optB88-vdW//rev-vdW-DF2 gives MoF3(ads) on Mo(111) (remark: the same calculation in rev-vdW-DF2 missed its lab check on binding energies) a harmonic free energy of adsorption at 10 Pa (200 °C) of -4.64 eV, a harmonic free energy of adsorption at 10 Pa (300 °C) of -4.35 eV and a harmonic free energy of adsorption at 10 Pa (400 °C) of -4.07 eV. r2SCAN+rVV10//rev-vdW-DF2 predicts that RuO3(ads) on Ru(10-15) (remark: the same calculation in rev-vdW-DF2 missed its lab check on binding energies) has a harmonic free energy of adsorption at 10 Pa (200 °C) of -5.59 eV, a harmonic free energy of adsorption at 10 Pa (300 °C) of -5.30 eV and a harmonic free energy of adsorption at 10 Pa (400 °C) of -5.02 eV.